Simulation summary

With r2SCAN+rVV10, we obtain for a tungsten-on-molybdenum substitution in tetragonal V₅MoFe₂ (I4/mmm) (sublattice concentration 1/4) a density of states N(E) averaged over approximately EF ± 0.4 eV of 0.650 states/eV per atom.